DFT results

TiLaSi3 (P63/mmc, no. 194) / r2SCAN meta-GGA / phonon contribution to the basal-plane electrical resistivity at 300 K: 23.25 μΩ cm / phonon-induced electrical resistivity in the c direction at 300 K: 25.11 μΩ cm / e-ph coupling constant: 0.193 / mean free path l_e of conduction electrons at 300 K: 13.60 nm
LaRb3Cl6 (R-3, no. 148) / DFT (PBEsol) / calculated min. direct gap: 4.917 eV
Pd2InAl (P4/mmm) / SevenNet-l3i5 (machine-learned potential) / Hill shear modulus: 19.01 GPa / Young's modulus (Voigt–Reuss–Hill average): 53.92 GPa / second-order elastic constant C11: 124.5 GPa / second-order elastic constant C12: 112.7 GPa / second-order elastic constant C13: 93.67 GPa / second-order elastic constant C33: 136.9 GPa
Ga2S2Te (I41md) / HSE06 hybrid DFT / calculated min. direct gap: 3.165 eV
Sr2NBr (R3m, no. 160), on the lattice of Ca2NBr / GW (G₀W₀@r2SCAN) / calculated min. direct gap: 2.971 eV
ordered In0.5Al0.5Sb (R3m, no. 160) / PBEsol on HSE06 bands + SOC (remark: doubtful) / basal-plane hole mobility at 300 K: 1163 cm²/(V s) / hole drift mobility μ_p (∥ c, T = 300 K): 284.4 cm²/(V s) / average μ_h in the strain plane at 300 K: 1163 cm²/(V s) / μ_h,⊥ (⊥ to strained plane, T = 300 K): 284.4 cm²/(V s) [measured: In0.5Al0.5Sb (alloy, F-43m): hole mobility 80 cm²/(V s) (298 K); In0.5Al0.5Sb (alloy, F-43m): hole mobility 80 cm²/(V s) (298 K, p-type)]
ordered Mg0.2Hg0.6Zn0.2Te (R3m, no. 160) / HSE06 hybrid DFT / calculated min. direct gap: 0.520 eV / orientationally averaged effective hole mass (harmonic average): 0.126 mₑ
CaCu4In (F-43m) / HSE03 (remark: without LO-TO splitting) / ω_max(Γ): 232 1/cm
B2 CoFe (Pm-3m) / r2SCAN meta-GGA / magnetization M: 2.41 μB per atom [measured: saturation moment per atom 2.5 μB (ordered CsCl type, 298 K, atomically ordered, approximate value)]
CrAu2O2 (P-3m1, no. 164), on the lattice of Ag2CrO2 / DFT (PBEsol) (remark: doubtful) / near-Fermi-level density of states (DOS, window half-width ≈ 0.2 eV): 0.465 states/eV per atom
K2SrGeCl6 (R3) / HSE06 hybrid DFT (remark: doubtful) / electron band mass: 0.94 mₑ
Ru2BaO6 (P-31m, no. 162) / r2SCAN meta-GGA / near-Fermi-level density of states (DOS, window half-width ≈ 0.2 eV): 0.590 states/eV per atom
β-W-type InNb3 / AM05 / calculated energy gap: 0.00 eV [measured: band gap 0 eV (a metal, no gap)]
coesite (SiO2) (C2/c), -0.5% biaxial strain in the (010) plane / HSE06 hybrid DFT / calculated energy gap: 7.69 eV [measured: unstrained SiO2 (phase not stated): band gap 9.0 eV (300 K)]
AgCu2Mo (P4/mmm, no. 123) / DFT (PBEsol) / mass per unit volume: 10.05 g/cc / mean nearest-neighbour distance: 2.655 Å / length of lattice vector a: 2.655 Å / length of lattice vector c: 7.754 Å / mean bond length between the Cu site and its 12 nearest neighbours: 2.684 Å
InRh2Si (P4/mmm) / rSCAN / ΔH_f: -0.63 eV/atom